First-principles data

r2SCAN with spin–orbit coupling predicts that cubic strontium hafnate has a spin-splitting coefficient α_CB of 0.00 eV Å.
r2SCAN with spin–orbit coupling predicts that cubic BaZrO3 in Pm-3m has a spin-splitting coefficient α_CB of 0.00 eV Å.